Calculated properties

crystal & symmetry & system & functional & remark & result \\
\hline
intermetallic Cr$_3$Rh$_7$ & C2/m & - & DFT (PBEsol) & not the ground state & density of states within about 0.2 eV of the Fermi level 1.044 states/eV per atom; spin polarisation near the Fermi level 25.83 %; shear modulus (Hill average) 162.6 GPa; Young's modulus (Hill average) 402.9 GPa; largest spin moment on one atom 1.831 μB; Poisson's ratio (Hill average) 0.239 \\
(110) Heusler ErInPd$_{2}$ surface & - & 9.4 Å film & DFT (PBEsol) & - & density of states within about 0.2 eV of the Fermi level 2.226 states/eV per atom; spin polarisation near the Fermi level -74.81 %; largest spin moment on one atom 2.583 μB \\
intermetallic Mg$_2$Ir$_3$Zn$_3$ & Amm2 & - & r2SCAN meta-GGA & - & density of states within about 0.2 eV of the Fermi level 0.476 states/eV per atom \\
scandium gallium aluminum nitride (Sc$_4$GaAlN$_2$) & P$\bar{6}$m2 & (11$\bar{2}$0) surface plane, thickness t = 6.4 Å & r2SCAN meta-GGA & doubtful & density of states within about 0.2 eV of the Fermi level 0.680 states/eV per atom \\
(010)-oriented intermetallic CrCo$_5$ surface & Cm & thickness t = 6.2 Å & DFT (PBEsol) & doubtful & density of states within about 0.2 eV of the Fermi level 1.335 states/eV per atom \\
(110)-oriented intermetallic Ru$_2$CoNi$_2$Al$_5$ surface & P4/mmm & thickness t = 4.2 Å & PBEsol+SOC & doubtful & density of states within about 0.2 eV of the Fermi level 1.038 states/eV per atom \\
Mg4MnPd5 & P4/mmm & - & r2SCAN meta-GGA & not the ground state; doubtful & density of states within about 0.2 eV of the Fermi level 0.304 states/eV per atom \\
ordered Ba$_{0.75}$Ca$_{0.25}$ & P$\bar{6}$m2 & - & HSE06 hybrid DFT & - & density of states within about 0.2 eV of the Fermi level 1.168 states/eV per atom; mean Fermi velocity 2.488 10⁵ m/s \\